With r²SCAN, we obtain for RuNi3Ti3Al [#160] an average volume per atom of 13.6 Å³/atom. Calculations on GeSb4S7 [#164] (+0.75% biaxial strain in the (0001) plane) with EV93 yield an electron effective mass of 0.27 m₀. Calculations on Rh5Pt4 [#139] with r²SCAN yield an average volume per atom of 14.5 Å³/atom. With LDA, we obtain for Mg6O5Se [#12] (remark: doubtful: it includes the strain energy of another functional's geometry) a formation energy of -2.52 eV per atom. With r2SCAN+rVV10, we obtain for K5AgO2Se [#123] (+2% uniaxial strain along [001]) an average volume per atom of 28.0 Å³/atom. Calculations on V3GeN2 [#194] with MACE-MPA-0 (machine-learned potential) yield an average volume per atom of 10.3 Å³/atom. Calculations on CoPS (cobalt phosphosulfide) [#29] with mBJ yield an electron effective mass of 2.49 m₀. With MN12-SX, we obtain for Be3Hg3SeTe5 [#156] (-1% uniaxial strain along [0001]) a calculated lowest direct bandgap of 0.482 eV. With r²SCAN, we obtain for Cu4Cd2HfSnS8 [Amm2] (+0.8% uniaxial strain along [100]) a calculated band gap Eg of 0.70 eV. With PBEsol+D3(BJ), we obtain for KrF2 (krypton difluoride) [#225] (at 4 GPa) an average volume per atom of 16.0 Å³/atom. With Stillinger-Weber (force field), we obtain for Hg3Zn3S4Se2 [#156] a lowest optical-branch frequency at the BZ center (negative for an imaginary mode) of 29.14 cm^-1. With PBEsol, we obtain for alpha-magnesium sesquicarbide (+2% biaxial strain in the (001) plane) an average volume per atom of 12.8 Å³/atom.